Computed values

r2SCAN+rVV10 run on α-cristobalite SiO2(101) with 4.9 single Si-OH groups per nm², reaction O-Mn(iPr-amd)* + H2 → O-MnH* + HiPr-amd (co-reactant's ligand exchange; following O-H* + Mn(iPr-amd)2 → O-Mn(iPr-amd)* + HiPr-amd; the grafted Mn is bonded to one O and one OH of the surface; iPr-amd = N,N'-diisopropylacetamidinato), 1.63 nm² simulation cell finished: Bader charge of the reacting Mn atom at the transition state = 1.38 e